Computed values

With DFT-HSE06, we obtain for an As dangling bond (backed by two Ga) with added H near the interface of Al2O3 on As-terminated GaAs(001) (0.7 Å into the GaAs from interface 1, the upper As-terminated (001) face of GaAs against Al2O3) (remark: one site in one model; shallow levels aren't counted; a lower structure may be missing) a stable charge across the gap of GaAs of 0.00 e.
With HISS, we obtain for an As dangling bond (backed by three Ga) with added H near the interface of HfO2 on GaAs(110) (0.9 Å into GaAs from interface 1 (top (110) face of GaAs, in contact with HfO<sub>2</sub>)) (remark: one site in one model; shallow levels aren't counted; a lower structure may be missing) a stable charge across the gap of GaAs of 0.00 e.